formula  space group  theory  remark  alloy formation enthalpy from the P-4m2 parent compounds Co2PtPdSi2 and Co2IrPdSi2 [meV/atom]
Co4IrPtPd2Si4  I-42m  OFR2  doubtful: it includes the strain energy of another functional's geometry  -1.067